Computed values

bare Ru(0001) versus methylated amorphous SiO2 (a model of SiOCH), with 2.8 Si-CH3 and 1.4 OH per nm², initial uptake of bis(ethylcyclopentadienyl)ruthenium after the inhibitor acetylacetone (enol) (100 Pa; a full layer wherever it stays), precursor at 10 Pa
functional: transition-state theory on optB88-vdW//r²SCAN+rVV10 (no better than guessing on published processes)
remark: r2SCAN+rVV10 missed its lab check on sticking probabilities; first steps on ideal surfaces, not a film's selectivity; one patch of a glass that a learned potential made; the limits are for a further step that takes 1 s or no time; the slab may have a lower form; this approach missed its lab check on selectivity; uptake on Ru(0001) is rough; uptake on SiOCH may be too high
lower bound on the orders of magnitude by which uptake is faster on Ru(0001) than on SiOCH at 150 °C: 11.6
upper bound on log10 of the uptake-rate ratio, Ru(0001) to SiOCH, at 150 °C: 15.3